Computed values

We ran LDA on rhombohedral PbSnHg2Se4 [R3m, rhombohedral] and found that its average DOS within approximately ±0.2 eV of the Fermi level is 0.195 states/eV per atom.

When cubic NaBaHgSb [F-43m, cubic] is calculated with PET-OMat-S+D3(BJ) (machine-learned potential), the cell volume per atom is 32 Å³ per atom.

When tetragonal Mo3GeSi5 [I4mm, tetragonal] is calculated with PBEsol, the cell volume per atom is 14 Å³ per atom.

When ZnInPO [Pmc21] (-1.5% uniaxial strain along [100]) is calculated with HSE06 (remark: doubtful), the calculated bandgap is 0.3 eV.

We ran GLLB-SC on tetragonal Ge7Si [P-4m2, tetragonal] ((001)-plane biaxial strain: -2.4%, cell clamped out of plane) and found that its calculated minimum direct band gap is 0.815 eV.

We ran PET-OMat-S (machine-learned potential) on cubic WMg6 [Fm-3m, cubic] and found that its formation energy from the elements is 0.3 eV per atom.

When tetragonal MgCd6ZnS8 [P-42m, tetragonal] (under 2 GPa pressure) is calculated with HSE06, the a is 5.739 Å, the c-axis lattice parameter is 11.49 Å, the mass density is 4.480 g/cm^3, the mean NN distance is 2.437 Å, the min. S–1NN distance is 2.346 Å and the longest S bond length in the first coordination shell is 2.524 Å.

When rhombohedral SiCl3 [R-3, rhombohedral] (under 1 GPa pressure) is calculated with HSEsol, the strong-absorption onset (α = 10 μm⁻¹) is 6.401 eV, the power reflection coefficient at 589 nm is 7.672 %, the real refractive index (589 nm) is 1.766, the 589 nm extinction coefficient is 0.000, the real refractive index (193 nm) is 2.436 and the 193 nm extinction coefficient is 0.168.